Simulation summary

[r2SCAN] K3Ge(OH)S3·H2O (P-1): B/G ratio = 1.81, longitudinal speed of sound = 3.81 km s⁻¹, sound velocity vT (shear mode) = 2.15 km s⁻¹, average sound speed v_avg = 2.39 km s⁻¹, characteristic Debye temperature Θ = 265 K, minimum lattice thermal conductivity κ_min = 0.63 W/(m K)
[r2SCAN] Ca-La-Zn compound CaLa4Zn5 (P4/mmm) (remark: metallic, and in good metals electrons carry most of the heat): B/G ratio = 1.74, longitudinal speed of sound = 3.71 km s⁻¹, sound velocity vT (shear mode) = 2.11 km s⁻¹, average sound speed v_avg = 2.35 km s⁻¹, characteristic Debye temperature Θ = 236 K, minimum lattice thermal conductivity κ_min = 0.50 W/(m K)
[r2SCAN] Sc-Mn-Ni compound ScMnNi4 (F-43m) (remark: metallic, and in good metals electrons carry most of the heat): B/G ratio = 2.14, longitudinal speed of sound = 6.04 km s⁻¹, sound velocity vT (shear mode) = 3.24 km s⁻¹, average sound speed v_avg = 3.62 km s⁻¹, characteristic Debye temperature Θ = 462 K, minimum lattice thermal conductivity κ_min = 1.3 W/(m K)
[r2SCAN] Mg-Mn-Ni compound Mg2MnNi3 (P63/mmc) (remark: metallic, and in good metals electrons carry most of the heat): B/G ratio = 1.90, longitudinal speed of sound = 5.92 km s⁻¹, sound velocity vT (shear mode) = 3.29 km s⁻¹, average sound speed v_avg = 3.66 km s⁻¹, characteristic Debye temperature Θ = 458 K, minimum lattice thermal conductivity κ_min = 1.2 W/(m K)
[r2SCAN] Na2WTe4O12 (C2/c): B/G ratio = 1.81, longitudinal speed of sound = 3.47 km s⁻¹, sound velocity vT (shear mode) = 1.95 km s⁻¹, average sound speed v_avg = 2.17 km s⁻¹, characteristic Debye temperature Θ = 266 K, minimum lattice thermal conductivity κ_min = 0.69 W/(m K)
[r2SCAN] Sr2Pd4AuSn3 (P-4m2) (remark: metallic, and in good metals electrons carry most of the heat): B/G ratio = 6.62, longitudinal speed of sound = 3.45 km s⁻¹, sound velocity vT (shear mode) = 1.22 km s⁻¹, average sound speed v_avg = 1.39 km s⁻¹, characteristic Debye temperature Θ = 146 K, minimum lattice thermal conductivity κ_min = 0.41 W/(m K)
[r2SCAN] La2Ag3InAl4 (P-4m2) (remark: metallic, and in good metals electrons carry most of the heat): B/G ratio = 1.89, longitudinal speed of sound = 4.65 km s⁻¹, sound velocity vT (shear mode) = 2.59 km s⁻¹, average sound speed v_avg = 2.88 km s⁻¹, characteristic Debye temperature Θ = 307 K, minimum lattice thermal conductivity κ_min = 0.70 W/(m K)
[r2SCAN] Nb-Ir-Au compound Nb2Ir2Au (P4/mbm) (remark: metallic, and in good metals electrons carry most of the heat): B/G ratio = 3.61, longitudinal speed of sound = 4.56 km s⁻¹, sound velocity vT (shear mode) = 2.05 km s⁻¹, average sound speed v_avg = 2.31 km s⁻¹, characteristic Debye temperature Θ = 268 K, minimum lattice thermal conductivity κ_min = 0.73 W/(m K)